We ran r2SCAN molecular dynamics on one impact of a neutral 35 eV Ar atom on clean Si(100)-p(2×2) asymmetric-dimer surface after addition of 10.2 Cl/nm² (incident along the normal, aimed at a point 0.1 Å from the middle of the widest gap between the top atoms, on a line that passes 0.29 Å from Cl 1.1 Å below the top and 0.60 Å from Si 3.0 Å below the top, slab at 0 K, depths below the host's highest atom, negative above it) (remark: one trajectory, not a mean) and found that its distance from the projectile to its nearest atom (at 45.7 fs) is 3.01 Å, its distance from the projectile to its nearest atom (at 68.7 fs) is 2.56 Å, its distance from the projectile to its nearest atom (at 104.6 fs) is 3.06 Å, its distance from the projectile to its nearest atom (at 142.7 fs) is 3.21 Å, its distance from the projectile to its nearest atom (at 220.7 fs) is 3.68 Å and its distance from the projectile to its nearest atom (at 259.5 fs) is 3.98 Å.